Calculated properties

a 2-atom Ru cluster on TiN(111), with a full layer of NH in the places of the next N, lowest form found, unreacted with the surface by r²SCAN+rVV10 (remark: this method missed its lab check; rests on an intact structure that is metastable against reacting with the surface; an idealized termination) → energy released per atom when isolated adatoms aggregate into the cluster (positive if exothermic) -0.13 eV, adatom detachment energy (one atom, final state an isolated adatom) -0.25 eV, excess energy per atom relative to the bulk metal 3.87 eV, binding energy per atom relative to free atoms (positive = bound) 2.80 eV
Ir (Fm-3m), free-standing 1.11 nm thick (111) film, 5 atomic layers, with 7.8 N atoms/nm² adsorbed in an ordered layer on the top face by PBEsol on rescaled r²SCAN geometries → DOS(EF) normalised by the number of atoms in the conductor 1.13 states/(eV atom)
gas-phase dissociative ionization e⁻ + Ni(NMe2) → Ni⁺ + NMe2 + 2 e⁻ by PBE0-D3(BJ)//ωB97X-D3(BJ) (remark: not checked against measurements; the double hybrid and the other functionals disagree) → Eth (thermochemical, 0 K) 9.91 eV
the gas-phase dissociative ionization e⁻ + RuEt(CO)2 → RuEt(CO) + CO⁺ + 2 e⁻ by CCSD(T)//ωB97X-D3(BJ) (remark: not checked against measurements) → Eth (thermochemical, 0 K) 15.82 eV
intermediate of the gas-phase ligand exchange ScCp3 + AlH3 → ScHCp2 + AlH2Cp, singlet state, after bond formation but before bond cleavage by ωB97X-D3(BJ) → interatomic distance R(Sc-C) for the bond cleaved during the reaction 2.56 Å, Mayer bond order of the Sc–C bond broken in the reaction 0.51, interatomic distance R(Al-H) for the bond cleaved during the reaction 1.65 Å, Mayer bond order of the Al–H bond broken in the reaction 0.52, r(Sc–H) for the bond made in the reaction 1.94 Å, MBO of the Sc–H bond that forms in the reaction 0.45
interstitial H at the Σ7 (321)[-111] symmetric tilt grain boundary in CsCl-type RuAl, areal solute density 1.0 atoms/nm² by r2SCAN → minimum H–Ru separation 1.73 Å, minimum H–Al separation 1.93 Å, Bader charge of the H solute -0.42 e, normal expansion relative to the clean grain boundary 0.05 Å
α-Al2O3 (R-3c), V_O–C_O center, charge +1, spin 1/2, about C1 symmetry, nucleus: Al with 5 O at 1.84 to 2.06 Å and 1 C at 2.08 Å, 2.08 Å from the atom with the most spin by HSE06 → e²qQ/h of ²⁷Al -6.18 MHz, asymmetry parameter of the electric-field-gradient (EFG) tensor 0.50, Voronoi spin population of the atom 0.044 electrons, s-projected spin magnetization within the atom's PAW sphere 0.009 electrons, p-projected spin magnetization within the atom's PAW sphere 0.015 electrons, d contribution to the site's PAW-sphere spin magnetisation 0.008 electrons
the gas-phase reaction NiBr2 + NH3 → NiBr(NH2) + HBr by r²SCAN-D4//PBE0-D3(BJ) (remark: not checked against measurements) → ΔH(298 K) of reaction 99.2 kJ/mol